PBE0-D3(BJ) run on gaseous TiH(NMe2)3 finished: Ti-H bond distance, center to ligand = 1.736 Å, Ti-N bond distance, center to ligand = 1.880 Å, IAO atomic charge at the Ti centre = 1.22 e, central-atom Ti charge from Bader charge analysis = 2.03 e
ωB97X-D3(BJ) run on gas-phase ligand exchange Ti(N(CH3)2)4 + BH3 → TiH(N(CH3)2)3 + BH2N(CH3)2 finished: d(Ti–H) of the new bond in the first product = 1.73 Å, MBO(Ti–H) for the new bond in the first product = 0.92, q_Ti (Hirshfeld, product 1) = 0.43 e, B–N internuclear separation for the new bond in the second-listed product = 1.39 Å, Mayer bond order (MBO) of the newly formed B–N bond in the second product = 1.45, Hirshfeld (stockholder) charge on the second product's B atom = 0.10 e
ωB97X-D3(BJ) run on gaseous TiHF⁺, doublet, cation of: fluorohydridotitanium finished: Ti–H interatomic distance = 1.656 Å, Ti–F interatomic distance = 1.701 Å, bond angle ∠(F–Ti–H) = 113 deg
ωB97X-D3(BJ) run on gaseous TiHF3⁻, doublet, anion of: trifluorohydridotitanium finished: Ti–H interatomic distance = 1.781 Å, smallest titanium–fluorine internuclear separation (central atom to ligand) = 1.853 Å, longest center-to-ligand Ti–F distance = 1.879 Å, minimum F-Ti-F angle = 106 deg, largest F–Ti–F bond angle = 125 deg, minimum F-Ti-H angle = 103 deg
ωB97X-D3(BJ) run on gaseous TiHF2, name: difluorohydridotitanium finished: Ti–H interatomic distance = 1.726 Å, Ti–F distance (center to ligand) = 1.776 Å, F–Ti–F valence angle = 127 deg, bond angle ∠(F–Ti–H) = 115 deg
r2SCAN meta-GGA run on CuAl2 [I4/mcm], Ti-H pair (Ti on Al's site and interstitial H), θ phase structure, 96-site supercell finished: distance between the titanium and hydrogen atoms in the most energetically favorable arrangement found = 1.87 Å
ωB97X-D3(BJ) run on gaseous TiH2F⁻, triplet, anion of: fluorodihydridotitanium finished: Ti–H distance (center to ligand) = 1.867 Å, Ti–F interatomic distance = 1.876 Å, bond angle ∠(F–Ti–H) = 122 deg, H–Ti–H valence angle = 115 deg
ωB97X-D3(BJ) run on gas-phase ligand exchange Ti(N(CH3)2)3Cp + BH3 → TiH(N(CH3)2)2Cp + BH2N(CH3)2 finished: d(Ti–H) of the new bond in the first product = 1.71 Å, MBO(Ti–H) for the new bond in the first product = 0.92, q_Ti (Hirshfeld, product 1) = 0.36 e, B–N internuclear separation for the new bond in the second-listed product = 1.39 Å, Mayer bond order (MBO) of the newly formed B–N bond in the second product = 1.45, Hirshfeld (stockholder) charge on the second product's B atom = 0.10 e